Simulation summary

crystal & space group & method & remark & ρ_ph along the a axis at 295 K [micro-ohm cm] & phonon-limited electrical resistivity along b at 295 K [micro-ohm cm] & electron-phonon resistivity at 295 K along [001] [micro-ohm cm] & average electrical resistivity over crystal directions at 295 K, phonon scattering only [micro-ohm cm] \\
\hline
LuCu2 & Imma, #74 & r²SCAN + SOC + Boltzmann transport & the same calculation in r2SCAN missed its lab check & 13.3 & 22.4 & 28.3 & 19.3 \\
Lu2Ni2Al & Immm, #71 & r²SCAN + Boltzmann transport & this method missed its lab check & 10.4 & 43.9 & 22.5 & 18.4 \\